Computed values

| Crystal | Symmetry | Case | Method | Average volume per atom [Å³/atom] |
|---|---|---|---|---|
| ordered In0.4Al0.6P | I-4m2, no. 119 | under 3 GPa pressure | LDA | 21.1 |
| CdSbO2F | P21/m | +1% biaxial strain in the (100) plane | rVV10 | 16.1 |